{"compound": "PbBr2", "system": "sheet", "method": "PBE0@PBE", "computed band-gap energy [eV]": 4.3}
{"compound": "Cs3O8Ta", "space_group": "I-42m", "system": "+3% (110) biaxial strain, out-of-plane dimension fixed", "method": "HSE06@PBE", "computed band-gap energy [eV]": 5.3}
{"compound": "Al2InN5Sc2", "space_group": "C2/m", "system": "(010) biaxial strain, ε = +1%", "method": "PBEsol", "computed band-gap energy [eV]": 1.7}
{"compound": "NiRuSi2", "space_group": "P21", "system": "uniaxial strain ε = +0.8% along [001]", "method": "PBE", "computed band-gap energy [eV]": 0.0}